[hybrid DFT (HSE06)] 2H-aluminum nitride, substitutional calcium impurity at the aluminum site neighboring a substitutional zinc impurity at the aluminum site, charge 0, spin 1, about C1 symmetry, nucleus: Al with 4 N at 1.86 to 1.89 Å, 3.99 Å from the atom with the most spin (remark: the isotropic part lacks core polarization): principal ²⁷Al hyperfine value (smallest in size) = -12.9 MHz, principal ²⁷Al hyperfine value (middle in size) = -13.8 MHz, principal ²⁷Al hyperfine value (largest in size) = -14.1 MHz